We ran r2SCAN meta-GGA on Gd2CoGe2 [C2/m, No. 12] and found that its mean Gd Bader volume is 19.2 Å3, its mean Co Bader volume is 15.7 Å3 and its mean Ge Bader volume is 24.0 Å3.

When Ni2RhGa3 [P4/mmm, No. 123] is calculated with r2SCAN meta-GGA, the real dielectric function ε1(633 nm) is -0.44 and the dielectric loss factor ε″ at 633 nm wavelength is 12.

When RbBe4P3 [P4/mmm] is calculated with r2SCAN meta-GGA, the energy offset between the first and second valence bands is 0.00 eV.

We ran r2SCAN+rVV10 on AlSe (aluminum monoselenide) [P63mc, No. 186] and found that its formation energy is -0.82 eV per atom.

We ran r2SCAN meta-GGA on GaSnGe2 [I-42d, No. 122] and found that its DOS at the Fermi level is 0.48 per eV per atom.

We ran r2SCAN meta-GGA on Sr6(Te2O6)(TeO3)2Br4 [C2/m, No. 12] and found that its formation energy relative to the convex hull is 0.0 meV per atom, its cohesive energy Ec is 4.52 eV per atom, its density ρ is 4.94 g/cm3 and its formation enthalpy with spin-orbit coupling is -2.232 eV per atom.

We ran r2SCAN meta-GGA on Ru2TiAl [P4/mmm, No. 123] and found that its avg. Im ε_inter for λ from 800 to 2500 nm is 12.

When SrO2 (strontium peroxide) [Immm, No. 71] is calculated with r2SCAN meta-GGA, the formation energy relative to the convex hull is 23 meV per atom, the cohesive energy Ec is 4.57 eV per atom and the density ρ is 4.35 g/cm3. In the lab, SrO2 (tetragonal, I4/mmm) shows a density of 4.78 g/cm³ (298 K).

We ran r2SCAN meta-GGA on La2Ru3 [Fdd2, No. 43] and found that its EFG Vzz (La) is 9.42 ×10²¹ V/m², its EFG asymmetry parameter η at the La site is 0.66, its absolute value of the nuclear quadrupole coupling constant of lanthanum is 46.9 MHz and its highest La NQR frequency is 9.60 MHz.

We ran r2SCAN meta-GGA on Ca3Cd2Tl [Cmmm, No. 65] and found that its reflectance at a wavelength of 450 nm is 58 %, its reflectance at a wavelength of 550 nm is 55 %, its reflectance at a wavelength of 633 nm is 60 % and its reflectance at a wavelength of 650 nm is 61 %.

When CsAgO2 [Cmcm] is calculated with r2SCAN meta-GGA, the EFG Vzz (Cs) is 4.28 ×10²¹ V/m², the EFG asymmetry parameter η at the Cs site is 0.24, the absolute value of the nuclear quadrupole coupling constant of cesium is 0.355 MHz, the highest Cs NQR frequency is 0.076 MHz, the EFG Vzz (Ag) is 3.33 ×10²¹ V/m² and the EFG asymmetry parameter η at the Ag site is 0.78.

When MgIrGa [I4mm] is calculated with r2SCAN meta-GGA, the reflectance at a wavelength of 450 nm is 45 %, the reflectance at a wavelength of 550 nm is 46 %, the reflectance at a wavelength of 633 nm is 49 % and the reflectance at a wavelength of 650 nm is 49 %.

We ran r2SCAN meta-GGA on DyRu3B2 [P6/mmm, No. 191] and found that its formation energy is -0.52 eV per atom.

When NbWIr2 [P4/mmm] is calculated with r2SCAN meta-GGA, the total DOS at the Fermi energy calculated with SOC is 0.66 per eV per atom and the cohesive energy including spin-orbit coupling is 7.11 eV per atom.

We ran r2SCAN+U on La3GdCu2O8 [P4mm, No. 99] and found that its magnetization M is 0.00 μ_B/atom.

When CsRbAl2As2O7 [Imm2, No. 44] is calculated with r2SCAN meta-GGA, the Al–O nearest-neighbor distance is 1.73 angstrom, the As–O nearest-neighbor distance is 1.76 angstrom, the Rb–O nearest-neighbor distance is 2.96 angstrom and the Cs–O nearest-neighbor distance is 3.17 angstrom.